First-principles data

TiAlN (I-4m2) | DFT-r2SCAN | unit-cell edge length a 4.171 Å | cell length c 8.144 Å
TiZnGa (P-6m2) | PET-OMat-S (machine-learned potential) | bulk elastic modulus 109 GPa
Sr₂ZnAl₃ (010) surface (Cm, no. 8), 11.7 Å film | OFR2 | DOS within ~0.2 eV of EF 0.599 states/eV per atom
In5N2As3 (Cm), C substituting for N, 1 in 6 | WC | DOS within ~0.4 eV of EF 0.164 states/eV per atom
Hf2GeSb (P63/mmc), neutral Ge-on-Hf antisite, 32-atom cell | DFT-HSE06 | DOS within ~0.4 eV of EF 0.363 states/eV per atom
IrPtNi4Al6 (P1), Hg substituting for Al (site 4 of 6), 1 in 18 | DFT-r2SCAN | DOS within ~0.4 eV of EF 0.375 states/eV per atom
WMo₄Se₁₀ (Cm, no. 8) | r2SCAN+SOC (remark: doubtful: it includes the strain energy of another functional's geometry) | ΔHf -0.71 eV atom⁻¹
Ag₂SiTe₃ (010) surface (Cc, no. 9), 6.6 Å film | MS0 (remark: doubtful: it includes the strain energy of another functional's geometry) | surface formation energy 0.28 J/m^2
In₂GaNSb₂ (112̄0) surface (P3m1, no. 156), 8.2 Å film | DFT-r2SCAN | ionization potential 4.79 eV
Ni2AgCu5 (Pmm2) | SevenNet-0 (machine-learned potential) | ΔHf 0.08 eV atom⁻¹
Ti3Se (P1), S substituting for Se, 1 in 8 | DFT-HSE06 | DOS within ~0.4 eV of EF 0.520 states/eV per atom
CaPdCd (001) surface (Pnma, no. 62), 8.4 Å film | HSEsol | calculated VBM–CBM gap 0.00 eV
CaZrIr₂ (110) surface (P4/mmm, no. 123), 11.4 Å film | DFT-PBEsol | DOS within ~0.2 eV of EF 0.839 states/eV per atom
HfTi₂Mn₈Zn (P3m1, no. 156) | PET-OMat-S (machine-learned potential) | bulk elastic modulus 172 GPa
W2Mo3S6Se4 (Cm) | EV93 (remark: doubtful) | electron band mass 0.78 m₀
ZnTe (P3̄m1, no. 164), neutral V_Te, 36-atom cell | HSE06+D3(BJ) | calculated widest DOS gap near the Fermi level EF 1.847 eV | calculated energy gap between occupied and unoccupied states 1.847 eV [observed: undoped ZnTe (zincblende, F-43m): band gap 2.3 eV]